- Cd4Te2SeS (I-42m): HSE calculated bandgap energy 1.4 eV